DFT results

hybrid DFT (HSE06) gives Zn_Hf near the a-HfO2/a-InGaZn4O7 interface (layer: amorphous HfO2, distance from interface 2: 1.9 Å, bonded atoms: 8 O) (remark: one site in one model; a metastable level; includes a wider rearrangement of the stack; a charge may be bound only by the small cell; this method missed its lab check; includes rebonding) an ε_vert(-1→-2) − E_VBM(a-InGaZn4O7) of 3.26 eV, an energy gained by relaxing the defect in charge state -2 from the geometry of charge state -1 of 2.08 eV and a mass-weighted displacement ΔQ between charge states -1 and -2 of 18.2 amu^½ Å.